Calculations on AtScSe [Pmmn] with r2SCAN+rVV10 yield an in-plane conduction-band effective mass of 1.4 m_e, a me* (DOS) of 3.6 m_e, a 300 K effective density of conduction-band states NC of 1.7e+20 cm⁻³, an energy difference between the first and second conduction bands of 0.00 eV, a hole effective mass mh* of 0.37 m_e and an in-plane hole effective mass m*h,∥ of 0.28 m_e.

Calculations on O₃PdTe [C2/m] with r2SCAN+rVV10 yield an in-plane conduction-band effective mass of 0.81 m_e, a me* (DOS) of 1.9 m_e, a 300 K effective density of conduction-band states NC of 6.3e+19 cm⁻³, an energy difference between the first and second conduction bands of 1.60 eV, a hole effective mass mh* of 1.5 m_e and an in-plane hole effective mass m*h,∥ of 1.0 m_e.

Calculations on Re2O5(SO4)2 [Pbcm] with r2SCAN+rVV10 yield an in-plane conduction-band effective mass of 3.8 m_e, a me* (DOS) of 11 m_e, a 300 K effective density of conduction-band states NC of 8.7e+20 cm⁻³, an energy difference between the first and second conduction bands of 0.00 eV, a hole effective mass mh* of 19 m_e and an in-plane hole effective mass m*h,∥ of 14 m_e.

With r2SCAN+rVV10, we obtain for LiNO₂·H₂O [P2₁/c] an in-plane conduction-band effective mass of 6.3 m_e, a me* (DOS) of 8.9 m_e, a 300 K effective density of conduction-band states NC of 6.6e+20 cm⁻³, an energy difference between the first and second conduction bands of 0.00 eV, a hole effective mass mh* of 7.9 m_e and an in-plane hole effective mass m*h,∥ of 5.8 m_e.

With r2SCAN+U+rVV10, we obtain for CoMn₂O₆ [Cmce] an in-plane conduction-band effective mass of 1.4 m_e, a me* (DOS) of 1.4 m_e, a 300 K effective density of conduction-band states NC of 4.3e+19 cm⁻³, a CB1–CB2 separation within the CBM spin channel of 0.00 eV, a ΔE from CBM to opposite-spin CBM of 0.19 eV and a hole effective mass mh* of 2.4 m_e.

Calculations on Br₇K [Cmcm] with r2SCAN+rVV10 yield an in-plane conduction-band effective mass of 5.5 m_e, a me* (DOS) of 8.8 m_e, a 300 K effective density of conduction-band states NC of 6.5e+20 cm⁻³, an energy difference between the first and second conduction bands of 0.00 eV, a hole effective mass mh* of 1.1 m_e and an in-plane hole effective mass m*h,∥ of 0.71 m_e.

With r2SCAN+rVV10, we obtain for ZrI2 [Pmn21] an in-plane conduction-band effective mass of 0.71 m_e, a me* (DOS) of 4.5 m_e, a 300 K effective density of conduction-band states NC of 2.4e+20 cm⁻³, an energy difference between the first and second conduction bands of 0.00 eV, a hole effective mass mh* of 0.88 m_e and an in-plane hole effective mass m*h,∥ of 0.90 m_e.

With r2SCAN+rVV10, we obtain for NdPSe₄ [P1̄] an in-plane conduction-band effective mass of 0.69 m_e, a me* (DOS) of 1.6 m_e, a 300 K effective density of conduction-band states NC of 4.9e+19 cm⁻³, an energy difference between the first and second conduction bands of 0.32 eV, a hole effective mass mh* of 1.6 m_e and an in-plane hole effective mass m*h,∥ of 1.6 m_e.

Calculations on ClIS₂Tm₂ [Pmm2] with r2SCAN+rVV10 yield an in-plane conduction-band effective mass of 0.63 m_e, a me* (DOS) of 0.80 m_e, a 300 K effective density of conduction-band states NC of 1.8e+19 cm⁻³, an energy difference between the first and second conduction bands of 0.46 eV, a hole effective mass mh* of 0.70 m_e and an in-plane hole effective mass m*h,∥ of 0.47 m_e.

With r2SCAN+rVV10, we obtain for HgS₄Sb₂ [C2/m] an in-plane conduction-band effective mass of 0.44 m_e, a me* (DOS) of 0.41 m_e, a 300 K effective density of conduction-band states NC of 6.6e+18 cm⁻³, an energy difference between the first and second conduction bands of 0.46 eV, a hole effective mass mh* of 1.2 m_e and an in-plane hole effective mass m*h,∥ of 1.2 m_e.

Calculations on CH2HgN5 [P21/c] with r2SCAN+rVV10 yield an in-plane conduction-band effective mass of 0.67 m_e, a me* (DOS) of 0.92 m_e, a 300 K effective density of conduction-band states NC of 2.2e+19 cm⁻³, an energy difference between the first and second conduction bands of 0.34 eV, a hole effective mass mh* of 1.4 m_e and an in-plane hole effective mass m*h,∥ of 1.6 m_e.

Calculations on Br₃CaH₄N [P2₁] with r2SCAN+rVV10 yield an in-plane conduction-band effective mass of 0.38 m_e, a me* (DOS) of 0.39 m_e, a 300 K effective density of conduction-band states NC of 6.2e+18 cm⁻³, an energy difference between the first and second conduction bands of 0.23 eV, a hole effective mass mh* of 2.6 m_e and an in-plane hole effective mass m*h,∥ of 2.1 m_e.

Calculations on Ag₂MgP₂S₆ [C2/c] with r2SCAN+rVV10 yield an in-plane conduction-band effective mass of 0.25 m_e, a me* (DOS) of 0.99 m_e, a 300 K effective density of conduction-band states NC of 2.5e+19 cm⁻³, an energy difference between the first and second conduction bands of 0.00 eV, a hole effective mass mh* of 1.4 m_e and an in-plane hole effective mass m*h,∥ of 1.0 m_e.

With r2SCAN+rVV10, we obtain for dysprosium trichloride [Cmcm] an in-plane conduction-band effective mass of 1.1 m_e, a me* (DOS) of 1.2 m_e, a 300 K effective density of conduction-band states NC of 3.1e+19 cm⁻³, an energy difference between the first and second conduction bands of 0.25 eV, a hole effective mass mh* of 1.3 m_e and an in-plane hole effective mass m*h,∥ of 0.95 m_e.

With r2SCAN+rVV10, we obtain for C₈H₈O₄Zn [P1̄] an in-plane conduction-band effective mass of 1.3 m_e, a me* (DOS) of 1.7 m_e, a 300 K effective density of conduction-band states NC of 5.5e+19 cm⁻³, an energy difference between the first and second conduction bands of 0.39 eV, a hole effective mass mh* of 8.1 m_e and an in-plane hole effective mass m*h,∥ of 5.5 m_e.

Calculations on Br₁₂MgMn₅ [C2/m] with r2SCAN+U+rVV10 yield an in-plane conduction-band effective mass of 1.1 m_e, a me* (DOS) of 3.6 m_e, a 300 K effective density of conduction-band states NC of 1.7e+20 cm⁻³, a CB1–CB2 separation within the CBM spin channel of 0.03 eV, a ΔE from CBM to opposite-spin CBM of 0.22 eV and a hole effective mass mh* of 2.3 m_e.

With r2SCAN+rVV10, we obtain for Ag₂HfTe₃ [P2₁/m] an in-plane conduction-band effective mass of 0.34 m_e, a me* (DOS) of 1.4 m_e, a 300 K effective density of conduction-band states NC of 4e+19 cm⁻³, an energy difference between the first and second conduction bands of 0.09 eV, a hole effective mass mh* of 0.66 m_e and an in-plane hole effective mass m*h,∥ of 0.45 m_e.

With r2SCAN+rVV10, we obtain for Br₄Gd₃LaO₄ [Amm2] an in-plane conduction-band effective mass of 5.8 m_e, a me* (DOS) of 4.5 m_e, a 300 K effective density of conduction-band states NC of 2.4e+20 cm⁻³, a CB1–CB2 separation within the CBM spin channel of 0.02 eV, a hole effective mass mh* of 2.4 m_e and an in-plane hole effective mass m*h,∥ of 2.6 m_e.

Calculations on TaIrSe4 [Pmn21] with r2SCAN+rVV10 yield an in-plane conduction-band effective mass of 0.66 m_e, a me* (DOS) of 2.3 m_e, a 300 K effective density of conduction-band states NC of 8.7e+19 cm⁻³, an energy difference between the first and second conduction bands of 0.00 eV, a hole effective mass mh* of 2.3 m_e and an in-plane hole effective mass m*h,∥ of 2.1 m_e.

Calculations on BaF₅ISn₂ [Pmma] with DFT (r2SCAN) yield an in-plane conduction-band effective mass of 0.40 m_e, a me* (DOS) of 0.55 m_e, a 300 K effective density of conduction-band states NC of 1e+19 cm⁻³, an energy difference between the first and second conduction bands of 0.24 eV, a hole effective mass mh* of 1.0 m_e and an in-plane hole effective mass m*h,∥ of 0.68 m_e.

Calculations on GeO₃Sn [P2₁/c] with r2SCAN+rVV10 yield an in-plane conduction-band effective mass of 0.64 m_e, a me* (DOS) of 0.60 m_e, a 300 K effective density of conduction-band states NC of 1.2e+19 cm⁻³, an energy difference between the first and second conduction bands of 0.40 eV, a hole effective mass mh* of 1.4 m_e and an in-plane hole effective mass m*h,∥ of 1.1 m_e.

With r2SCAN+U, we obtain for CoMo₂O₁₀Sb₂ [C2/c] an in-plane conduction-band effective mass of 2.3 m_e, a me* (DOS) of 2.3 m_e, a 300 K effective density of conduction-band states NC of 8.8e+19 cm⁻³, a CB1–CB2 separation within the CBM spin channel of 0.17 eV, a ΔE from CBM to opposite-spin CBM of 0.18 eV and a hole effective mass mh* of 3.2 m_e.

Calculations on CrOBr [Pmmn] with r2SCAN+U+rVV10 yield an in-plane conduction-band effective mass of 1.3 m_e, a me* (DOS) of 1.6 m_e, a 300 K effective density of conduction-band states NC of 5.1e+19 cm⁻³, a CB1–CB2 separation within the CBM spin channel of 0.25 eV, a ΔE from CBM to opposite-spin CBM of 1.17 eV and a hole effective mass mh* of 1.1 m_e.

With r2SCAN+rVV10, we obtain for F₂HgITl [P2₁/m] an in-plane conduction-band effective mass of 0.63 m_e, a me* (DOS) of 0.62 m_e, a 300 K effective density of conduction-band states NC of 1.2e+19 cm⁻³, an energy difference between the first and second conduction bands of 1.03 eV, a hole effective mass mh* of 0.98 m_e and an in-plane hole effective mass m*h,∥ of 0.88 m_e.